Relaxed structures from a DFT study of Fe on Si's site near the interface of pseudomorphic Si0.75Ge0.25 on Si(001)

They can include metastable forms and reference structures, such as a clean host or a free molecule. Learned potentials proposed many of the starting structures, and made any amorphous part.

A periodic cell (FeGe30Si209), relaxed in r2SCAN:
240
Lattice="12.174 0 0 0 12.174 0 0 0 32.9198" pbc="T T T"
Si 7.916 0.595 0.69
Si 11.564 1.849 0.695
Si 3.039 3.028 0.713
Si 6.681 4.282 0.692
Ge 10.345 5.471 0.717
Si 1.83 6.68 0.711
Si 5.471 7.921 0.708
Ge 9.122 9.131 0.716
Ge 0.629 10.305 0.693
Si 4.27 11.561 0.717
Ge 0.014 0.021 2.091
Si 3.66 1.211 2.084
Ge 7.311 2.439 2.086
Si 10.969 3.628 2.109
Si 2.408 4.846 2.065
Si 6.107 6.104 2.059
Si 9.752 7.306 2.122
Si 1.231 8.476 2.111
Si 4.859 9.734 2.091
Si 8.474 10.974 2.091
Ge 4.25 5.492 3.442
Si 7.913 6.706 3.442
Si 1.864 0.606 3.472
Si 5.47 1.794 3.465
Si 9.163 3.025 3.482
Si 0.603 4.271 3.464
Si 11.582 7.891 3.481
Si 3.041 9.131 3.47
Si 6.673 10.349 3.466
Ge 10.308 11.564 3.5
Si 6.089 -0.001 4.844
Si 3.614 7.315 4.846
Si 7.298 8.512 4.797
Si 10.974 9.707 4.835
Si 2.467 10.969 4.83
Si 9.721 1.238 4.9
Ge 1.21 2.431 4.874
Ge 4.87 3.622 4.881
Ge 8.534 4.874 4.858
Si 0.005 6.073 4.861
Si 7.888 0.634 6.23
Si 1.823 6.679 6.229
Ge 5.482 7.879 6.21
Ge 9.138 9.075 6.211
Ge 0.62 10.365 6.23
Si 4.262 11.611 6.206
Si 11.535 1.822 6.277
Si 3.031 3.045 6.288
Si 6.708 4.249 6.266
Si 10.383 5.461 6.258
Si 3.657 1.221 7.625
Si 7.305 2.435 7.625
Si 10.957 3.648 7.647
Si 2.43 4.874 7.629
Si 6.081 6.048 7.63
Si 9.726 7.244 7.628
Si 1.209 8.495 7.588
Ge 4.883 9.781 7.604
Ge 8.538 10.968 7.623
Si 0.002 0.026 7.651
Si 1.837 0.629 9
Si 5.478 1.851 8.983
Si 9.123 3.028 9.005
Si 0.616 4.263 9.008
Si 4.262 5.441 8.994
Si 7.904 6.644 8.983
Ge 11.561 7.909 9.012
Ge 3.007 9.14 9.002
Si 6.707 10.347 9.011
Si 10.377 11.571 9.029
Ge 6.118 0.024 10.379
Si 9.735 1.211 10.373
Si 1.259 2.456 10.371
Si 4.869 3.641 10.387
Si 8.483 4.842 10.367
Si 0.033 6.069 10.398
Ge 3.657 7.266 10.409
Ge 7.308 8.491 10.389
Si 10.951 9.755 10.414
Si 2.378 10.98 10.378
Ge 11.596 1.796 11.749
Ge 10.322 5.505 11.74
Si 7.952 0.627 11.789
Si 3.056 3.064 11.777
Si 6.675 4.261 11.77
Si 1.826 6.66 11.811
Si 5.484 7.855 11.813
Si 9.133 9.153 11.783
Si 0.606 10.335 11.772
Ge 4.223 11.576 11.763
Si 3.616 1.239 13.146
Si 7.329 2.457 13.124
Si 9.682 7.327 13.143
Si 1.236 8.514 13.124
Ge 10.977 3.662 13.178
Si 2.538 4.888 13.208
Si 6.013 6.033 13.214
Ge 4.875 9.709 13.179
Si 8.527 10.968 13.152
Si 0.013 12.131 13.162
Si 1.835 0.561 14.514
Ge 5.473 1.858 14.518
Si 9.103 3.076 14.536
Si 0.682 4.261 14.526
Fe 4.272 5.469 14.523
Si 7.877 6.696 14.53
Ge 11.547 7.933 14.509
Si 3.027 9.071 14.544
Si 6.724 10.364 14.544
Si 10.354 11.552 14.515
Si 3.689 7.199 15.839
Ge 9.719 1.22 15.903
Ge 1.233 2.407 15.913
Si 4.841 3.765 15.861
Si 8.51 4.889 15.902
Ge 0.02 6.064 15.926
Si 7.307 8.526 15.899
Si 10.945 9.764 15.916
Si 2.438 10.921 15.893
Si 6.081 12.165 15.915
Si 5.477 7.899 17.242
Si 7.878 0.597 17.294
Si 11.558 1.823 17.305
Si 3.08 3.061 17.276
Si 6.684 4.283 17.257
Si 10.325 5.462 17.287
Si 1.879 6.686 17.281
Si 9.127 9.128 17.27
Si 0.61 10.348 17.266
Si 4.252 11.551 17.259
Si 3.664 1.213 18.625
Si 7.29 2.445 18.627
Si 2.445 4.864 18.649
Si 6.089 6.095 18.632
Si 9.738 7.303 18.634
Si 1.231 8.52 18.625
Si 4.865 9.725 18.62
Si 8.514 10.947 18.641
Si 0.001 12.165 18.642
Si 10.95 3.65 18.651
Si 1.831 0.612 19.99
Si 5.479 1.824 19.998
Si 9.119 3.04 19.999
Si 0.609 4.261 20.002
Si 4.269 5.478 20.002
Si 7.913 6.697 19.998
Si 11.573 7.906 19.986
Si 3.047 9.129 19.994
Si 6.688 10.335 19.994
Si 10.345 11.557 19.998
Si 9.735 1.211 21.357
Si 1.218 2.432 21.358
Si 4.871 3.65 21.362
Si 8.519 4.868 21.359
Si 0.001 6.087 21.36
Si 3.653 7.304 21.36
Si 7.302 8.518 21.363
Si 10.959 9.73 21.355
Si 2.44 10.958 21.354
Si 6.088 12.167 21.354
Si 7.912 0.599 22.719
Si 11.563 1.822 22.717
Si 3.043 3.042 22.72
Si 6.697 4.256 22.723
Si 10.348 5.475 22.718
Si 1.827 6.695 22.721
Si 5.477 7.91 22.724
Si 9.133 9.125 22.72
Si 0.611 10.346 22.714
Si 4.262 11.564 22.719
Si 3.652 1.216 24.081
Si 7.305 2.427 24.081
Si 10.957 3.648 24.081
Si 2.434 4.868 24.082
Si 6.087 6.082 24.084
Si 9.739 7.299 24.082
Si 1.218 8.522 24.081
Si 4.87 9.738 24.081
Si 8.524 10.951 24.084
Si -0.001 12.171 24.079
Si 1.825 0.607 25.441
Si 5.478 1.821 25.442
Si 9.131 3.037 25.442
Si 0.608 4.259 25.443
Si 4.26 5.474 25.443
Si 7.914 6.69 25.444
Si 11.565 7.911 25.443
Si 3.044 9.13 25.442
Si 6.696 10.343 25.444
Si 10.349 11.562 25.445
Si 9.74 1.214 26.809
Si 1.218 2.433 26.806
Si 4.87 3.647 26.803
Si 8.52 4.861 26.805
Si -0.001 6.084 26.806
Si 3.652 7.302 26.801
Si 7.306 8.516 26.805
Si 10.957 9.736 26.806
Si 2.435 10.956 26.803
Si 6.086 12.169 26.805
Si 7.91 0.604 28.167
Si 11.568 1.825 28.17
Si 3.046 3.041 28.166
Si 6.693 4.253 28.168
Si 10.345 5.47 28.166
Si 1.828 6.694 28.165
Si 5.479 7.906 28.161
Si 9.131 9.128 28.168
Si 0.611 10.345 28.165
Si 4.259 11.563 28.168
Si 3.653 1.217 29.532
Si 7.3 2.427 29.532
Si 10.957 3.65 29.536
Si 2.437 4.869 29.526
Si 6.08 6.08 29.526
Si 9.734 7.296 29.524
Si 1.221 8.521 29.528
Si 4.873 9.731 29.521
Si 8.521 10.955 29.531
Si 0.006 12.171 29.527
Si 1.829 0.605 30.894
Si 5.475 1.823 30.901
Si 9.126 3.035 30.892
Si 0.617 4.261 30.891
Si 4.257 5.476 30.898
Si 7.903 6.692 30.884
Si 11.564 7.904 30.878
Si 3.054 9.121 30.889
Si 6.692 10.345 30.888
Si 10.352 11.569 30.886
Si 8.496 4.862 32.24
Si 0.019 6.093 32.247
Si 7.277 8.511 32.243
Si 10.954 9.731 32.222
Si 2.474 10.956 32.242
Si 9.743 1.214 32.261
Si 1.221 2.433 32.256
Si 4.858 3.649 32.265
Si 3.651 7.3 32.267
Si 6.087 12.167 32.26

A periodic cell (FeGe30Si209, charge +1, net moment 1 μB), relaxed in r2SCAN:
240
Lattice="12.174 0 0 0 12.174 0 0 0 32.9198" pbc="T T T"
Si 7.914 0.603 0.686
Si 11.562 1.857 0.691
Si 3.037 3.035 0.71
Si 6.679 4.29 0.689
Ge 10.343 5.478 0.713
Si 1.828 6.687 0.708
Si 5.468 7.929 0.705
Ge 9.12 9.138 0.711
Ge 0.628 10.312 0.689
Si 4.268 11.568 0.713
Ge 0.012 0.028 2.083
Si 3.658 1.218 2.078
Ge 7.308 2.447 2.081
Si 10.967 3.636 2.103
Si 2.406 4.853 2.061
Si 6.104 6.112 2.055
Si 9.749 7.313 2.116
Si 1.229 8.484 2.105
Si 4.856 9.742 2.085
Si 8.471 10.982 2.084
Ge 4.248 5.499 3.437
Si 7.911 6.713 3.435
Si 1.862 0.612 3.463
Si 5.469 1.801 3.458
Si 9.162 3.031 3.474
Si 0.602 4.277 3.457
Si 11.579 7.898 3.473
Si 3.039 9.138 3.463
Si 6.67 10.356 3.458
Ge 10.306 11.571 3.49
Si 6.088 0.006 4.836
Ge 8.53 4.881 4.848
Si 3.61 7.322 4.838
Si 7.294 8.521 4.788
Si 10.97 9.714 4.824
Si 2.463 10.976 4.821
Si 9.72 1.244 4.889
Ge 1.209 2.436 4.864
Ge 4.867 3.628 4.873
Si 0.003 6.08 4.852
Si 7.889 0.64 6.219
Si 10.38 5.467 6.246
Si 1.82 6.686 6.221
Ge 5.48 7.887 6.201
Ge 9.134 9.086 6.199
Ge 0.616 10.371 6.218
Si 4.259 11.617 6.194
Si 11.535 1.825 6.265
Si 3.028 3.05 6.278
Si 6.707 4.253 6.257
Si 12.168 0.027 7.64
Si 3.653 1.224 7.614
Si 7.305 2.44 7.614
Si 10.955 3.652 7.63
Si 2.426 4.88 7.616
Si 6.08 6.055 7.618
Si 9.722 7.253 7.611
Si 1.204 8.504 7.577
Ge 4.881 9.79 7.592
Ge 8.539 10.977 7.614
Si 1.833 0.625 8.984
Si 5.478 1.849 8.968
Si 9.128 3.028 8.991
Si 0.61 4.268 8.993
Si 4.26 5.447 8.978
Si 7.904 6.651 8.969
Ge 11.552 7.922 8.997
Ge 3.002 9.155 8.987
Si 6.705 10.36 8.997
Si 10.374 11.576 9.027
Si 1.244 2.452 10.345
Si 8.493 4.847 10.344
Ge 6.116 0.03 10.376
Si 9.731 1.218 10.371
Si 4.869 3.642 10.362
Si 0.016 6.077 10.372
Ge 3.652 7.278 10.385
Ge 7.315 8.505 10.367
Si 10.948 9.759 10.412
Si 2.374 10.986 10.376
Ge 11.597 1.8 11.746
Si 3.051 3.045 11.736
Si 6.684 4.256 11.736
Ge 10.32 5.512 11.737
Si 7.949 0.634 11.787
Si 1.81 6.677 11.774
Si 5.482 7.878 11.78
Si 9.126 9.161 11.781
Si 0.605 10.338 11.772
Ge 4.221 11.581 11.761
Si 3.611 1.248 13.144
Si 7.335 2.473 13.121
Si 2.497 4.872 13.113
Si 6.045 6.049 13.136
Si 9.665 7.33 13.139
Si 1.226 8.509 13.122
Ge 10.989 3.673 13.173
Ge 4.875 9.711 13.178
Si 8.524 10.978 13.152
Si 0.011 12.135 13.161
Si 1.837 0.557 14.514
Ge 5.467 1.891 14.51
Si 9.111 3.09 14.537
Si 0.705 4.27 14.531
Fe 4.254 5.483 14.519
Si 7.852 6.703 14.537
Ge 11.534 7.936 14.51
Si 3.029 9.053 14.541
Si 6.717 10.383 14.545
Si 10.351 11.56 14.516
Si 6.074 0.016 15.92
Ge 9.72 1.23 15.904
Ge 1.241 2.407 15.917
Si 4.852 3.749 15.94
Si 8.506 4.898 15.906
Ge 0.024 6.074 15.928
Si 3.682 7.245 15.935
Si 7.298 8.545 15.904
Si 10.941 9.771 15.918
Si 2.44 10.913 15.897
Si 7.878 0.611 17.298
Si 11.558 1.833 17.308
Si 3.067 3.061 17.31
Si 6.702 4.293 17.291
Si 10.325 5.472 17.29
Si 1.859 6.699 17.32
Si 5.492 7.925 17.284
Si 9.125 9.137 17.274
Si 0.607 10.353 17.27
Si 4.25 11.561 17.265
Si 0.001 0.001 18.645
Si 3.662 1.212 18.647
Si 7.296 2.446 18.649
Si 9.737 7.312 18.639
Si 1.219 8.54 18.65
Si 4.865 9.751 18.646
Si 8.511 10.957 18.644
Si 10.948 3.659 18.655
Si 2.438 4.872 18.675
Si 6.093 6.107 18.659
Si 1.825 0.617 20.004
Si 5.478 1.832 20.012
Si 9.125 3.049 20.013
Si 0.6 4.268 20.018
Si 4.268 5.488 20.02
Si 7.92 6.709 20.015
Si 11.564 7.917 20.002
Si 3.044 9.142 20.009
Si 6.694 10.351 20.01
Si 10.344 11.567 20.001
Si 6.088 0.005 21.371
Si 9.736 1.218 21.367
Si 1.214 2.439 21.37
Si 4.87 3.658 21.375
Si 8.521 4.876 21.372
Si 12.17 6.098 21.372
Si 3.651 7.315 21.373
Si 7.303 8.53 21.375
Si 10.953 9.745 21.365
Si 2.436 10.968 21.37
Si 7.915 0.611 22.731
Si 11.562 1.83 22.729
Si 3.04 3.051 22.729
Si 6.697 4.265 22.733
Si 10.347 5.484 22.732
Si 1.824 6.705 22.73
Si 5.477 7.92 22.733
Si 9.131 9.137 22.733
Si 0.606 10.355 22.726
Si 4.261 11.574 22.73
Si 12.17 0.005 24.09
Si 3.649 1.226 24.09
Si 7.305 2.438 24.09
Si 10.955 3.657 24.09
Si 2.431 4.877 24.089
Si 6.085 6.092 24.091
Si 9.737 7.31 24.092
Si 1.214 8.531 24.09
Si 4.869 9.747 24.091
Si 8.521 10.962 24.095
Si 1.824 0.616 25.449
Si 5.477 1.831 25.449
Si 4.258 5.483 25.448
Si 3.042 9.139 25.448
Si 9.13 3.046 25.451
Si 0.607 4.267 25.45
Si 7.912 6.7 25.451
Si 11.563 7.92 25.451
Si 6.694 10.353 25.452
Si 10.347 11.572 25.455
Si 6.083 0.005 26.811
Si 9.738 1.224 26.816
Si 1.216 2.443 26.811
Si 4.868 3.657 26.808
Si 8.518 4.871 26.811
Si 12.171 6.093 26.812
Si 3.649 7.311 26.806
Si 7.304 8.526 26.81
Si 10.955 9.745 26.813
Si 2.433 10.965 26.809
Si 7.908 0.613 28.171
Si 11.566 1.835 28.174
Si 3.044 3.05 28.17
Si 6.691 4.262 28.171
Si 10.344 5.479 28.17
Si 1.826 6.703 28.168
Si 5.477 7.915 28.165
Si 9.129 9.137 28.172
Si 0.61 10.354 28.169
Si 4.257 11.572 28.172
Si 0.003 0.006 29.529
Si 3.651 1.226 29.534
Si 7.297 2.437 29.534
Si 10.955 3.659 29.539
Si 2.435 4.878 29.528
Si 6.077 6.088 29.528
Si 9.732 7.305 29.526
Si 1.219 8.529 29.53
Si 4.87 9.74 29.523
Si 8.519 10.964 29.533
Si 1.827 0.614 30.894
Si 5.473 1.831 30.902
Si 9.123 3.044 30.892
Si 0.615 4.269 30.891
Si 4.255 5.484 30.898
Si 7.901 6.7 30.884
Si 11.563 7.911 30.878
Si 3.052 9.129 30.889
Si 6.69 10.353 30.888
Si 10.35 11.577 30.886
Si 8.494 4.871 32.238
Si 0.017 6.101 32.246
Si 7.274 8.519 32.242
Si 10.952 9.739 32.22
Si 2.471 10.964 32.24
Si 6.084 0.001 32.258
Si 9.741 1.222 32.258
Si 1.219 2.442 32.254
Si 4.855 3.658 32.263
Si 3.648 7.308 32.266

A periodic cell (FeGe30Si209, charge +2), relaxed in r2SCAN:
240
Lattice="12.174 0 0 0 12.174 0 0 0 32.9198" pbc="T T T"
Si 7.919 0.601 0.692
Si 11.569 1.855 0.697
Si 3.045 3.035 0.717
Si 6.688 4.288 0.696
Ge 10.351 5.475 0.718
Si 1.835 6.686 0.713
Si 5.475 7.927 0.711
Ge 9.126 9.136 0.718
Ge 0.633 10.31 0.695
Si 4.273 11.567 0.72
Ge 0.012 0.031 2.095
Si 3.659 1.221 2.09
Ge 7.312 2.449 2.092
Si 10.971 3.639 2.114
Si 2.41 4.857 2.07
Si 6.108 6.114 2.064
Si 9.753 7.314 2.124
Si 1.231 8.485 2.113
Si 4.858 9.743 2.094
Si 8.472 10.983 2.094
Ge 4.259 5.496 3.448
Si 7.922 6.71 3.446
Si 1.867 0.608 3.475
Si 5.476 1.797 3.468
Si 9.17 3.028 3.484
Si 0.612 4.274 3.468
Si 11.588 7.892 3.482
Si 3.046 9.134 3.472
Si 6.676 10.352 3.468
Ge 10.311 11.566 3.501
Si 6.089 0.005 4.849
Si 7.3 8.52 4.802
Si 10.974 9.711 4.836
Si 2.466 10.974 4.834
Si 9.722 1.245 4.904
Ge 1.21 2.438 4.881
Ge 4.874 3.63 4.888
Ge 8.537 4.882 4.864
Si 0.01 6.081 4.867
Si 3.616 7.323 4.851
Si 7.892 0.635 6.233
Si 1.835 6.681 6.237
Ge 5.492 7.88 6.215
Ge 9.147 9.077 6.216
Ge 0.625 10.365 6.232
Si 4.266 11.612 6.21
Si 11.538 1.823 6.28
Si 3.037 3.045 6.292
Si 6.717 4.25 6.271
Si 10.393 5.462 6.262
Si 3.659 1.224 7.63
Si 7.309 2.44 7.632
Si 2.435 4.878 7.637
Si 6.087 6.054 7.638
Si 9.732 7.249 7.634
Si 1.213 8.501 7.593
Ge 4.884 9.785 7.606
Ge 8.539 10.974 7.627
Si 0.001 0.028 7.653
Si 10.961 3.654 7.655
Si 1.84 0.627 9.002
Si 5.482 1.852 8.987
Si 9.129 3.029 9.011
Si 0.622 4.262 9.013
Si 4.272 5.44 9.001
Si 7.916 6.644 8.989
Ge 11.574 7.908 9.02
Ge 3.019 9.141 9.011
Si 6.716 10.345 9.016
Si 10.384 11.57 9.034
Ge 6.118 0.026 10.38
Si 9.736 1.213 10.378
Si 1.26 2.456 10.375
Si 4.872 3.641 10.395
Si 8.489 4.846 10.375
Si 0.042 6.071 10.408
Ge 3.661 7.269 10.416
Ge 7.313 8.494 10.394
Si 10.953 9.757 10.421
Si 2.379 10.984 10.383
Ge 10.33 5.506 11.748
Si 7.957 0.626 11.795
Ge 11.602 1.795 11.754
Si 3.056 3.066 11.781
Si 6.681 4.261 11.774
Si 1.835 6.662 11.82
Si 5.496 7.857 11.82
Si 9.142 9.153 11.793
Si 0.615 10.335 11.779
Ge 4.231 11.577 11.77
Si 3.616 1.243 13.148
Si 7.33 2.458 13.128
Si 1.24 8.517 13.132
Ge 10.98 3.665 13.184
Si 2.543 4.89 13.215
Si 6.025 6.037 13.217
Si 9.686 7.33 13.153
Ge 4.875 9.71 13.184
Si 8.525 10.971 13.158
Si 0.013 12.133 13.168
Si 1.843 0.561 14.521
Ge 5.477 1.859 14.523
Si 9.109 3.076 14.541
Si 0.69 4.262 14.531
Fe 4.284 5.466 14.527
Si 7.885 6.698 14.541
Ge 11.555 7.934 14.518
Si 10.36 11.553 14.524
Si 3.033 9.071 14.554
Si 6.73 10.364 14.555
Si 3.695 7.198 15.844
Ge 9.718 1.223 15.909
Ge 1.233 2.409 15.917
Si 4.843 3.761 15.871
Si 8.513 4.891 15.91
Ge 0.022 6.066 15.934
Si 7.31 8.53 15.909
Si 10.946 9.767 15.925
Si 2.441 10.922 15.899
Si 6.078 12.169 15.92
Si 7.882 0.601 17.302
Si 11.564 1.825 17.313
Si 3.082 3.064 17.285
Si 6.687 4.285 17.263
Si 10.328 5.465 17.293
Si 1.883 6.688 17.286
Si 5.479 7.904 17.251
Si 9.133 9.132 17.28
Si 0.617 10.351 17.274
Si 4.257 11.554 17.271
Si 3.664 1.218 18.632
Si 7.288 2.45 18.635
Si 6.091 6.101 18.639
Si 9.742 7.308 18.642
Si 1.235 8.523 18.629
Si 4.869 9.731 18.63
Si 8.514 10.953 18.649
Si 0.002 12.17 18.649
Si 10.949 3.655 18.657
Si 2.445 4.869 18.656
Si 1.836 0.618 20
Si 5.482 1.83 20.007
Si 9.123 3.043 20.006
Si 0.612 4.266 20.008
Si 4.274 5.484 20.008
Si 7.917 6.702 20.004
Si 11.579 7.911 19.992
Si 3.051 9.136 20.001
Si 6.693 10.343 20.004
Si 10.35 11.563 20.006
Si 6.09 0.002 21.363
Si 9.735 1.219 21.365
Si 1.217 2.44 21.364
Si 4.87 3.658 21.368
Si 8.519 4.876 21.365
Si 0.002 6.094 21.366
Si 3.654 7.312 21.366
Si 7.305 8.526 21.37
Si 10.962 9.738 21.36
Si 2.441 10.965 21.36
Si 7.917 0.609 22.729
Si 11.568 1.83 22.725
Si 3.046 3.051 22.727
Si 6.7 4.263 22.729
Si 10.351 5.482 22.724
Si 1.83 6.703 22.726
Si 5.481 7.917 22.729
Si 9.137 9.132 22.724
Si 0.615 10.354 22.722
Si 4.267 11.573 22.726
Si 0 0.006 24.086
Si 3.651 1.226 24.086
Si 7.306 2.439 24.088
Si 10.956 3.659 24.086
Si 2.433 4.878 24.087
Si 6.086 6.092 24.089
Si 9.74 7.309 24.088
Si 1.218 8.531 24.086
Si 4.87 9.748 24.087
Si 8.526 10.961 24.088
Si 1.829 0.616 25.448
Si 5.482 1.83 25.447
Si 9.136 3.047 25.449
Si 0.612 4.268 25.449
Si 4.264 5.483 25.448
Si 7.918 6.698 25.448
Si 11.569 7.919 25.448
Si 3.047 9.139 25.446
Si 6.701 10.351 25.447
Si 10.353 11.571 25.45
Si 6.086 0.007 26.809
Si 9.741 1.225 26.813
Si 1.217 2.445 26.81
Si 4.869 3.658 26.808
Si 8.52 4.873 26.811
Si 12.172 6.096 26.811
Si 3.651 7.313 26.806
Si 7.306 8.527 26.809
Si 10.957 9.747 26.811
Si 2.435 10.967 26.808
Si 7.914 0.613 28.17
Si 11.572 1.834 28.174
Si 3.05 3.05 28.17
Si 6.697 4.262 28.172
Si 10.35 5.48 28.171
Si 1.831 6.703 28.169
Si 5.482 7.915 28.165
Si 9.133 9.137 28.171
Si 0.614 10.354 28.169
Si 4.263 11.571 28.171
Si 0.005 0.009 29.532
Si 3.653 1.228 29.536
Si 7.299 2.439 29.536
Si 10.957 3.661 29.54
Si 2.437 4.88 29.53
Si 6.079 6.091 29.529
Si 9.733 7.309 29.529
Si 1.22 8.533 29.532
Si 4.872 9.743 29.526
Si 8.52 10.967 29.534
Si 1.833 0.613 30.897
Si 5.479 1.831 30.904
Si 9.13 3.043 30.895
Si 0.621 4.268 30.894
Si 4.261 5.483 30.901
Si 7.908 6.7 30.887
Si 11.569 7.912 30.882
Si 3.057 9.129 30.891
Si 6.695 10.353 30.891
Si 10.355 11.577 30.888
Si 8.496 4.873 32.243
Si 0.019 6.103 32.25
Si 7.275 8.522 32.246
Si 10.952 9.743 32.227
Si 2.472 10.967 32.246
Si 6.086 0.004 32.265
Si 9.743 1.225 32.265
Si 1.222 2.445 32.261
Si 4.859 3.661 32.269
Si 3.65 7.31 32.27
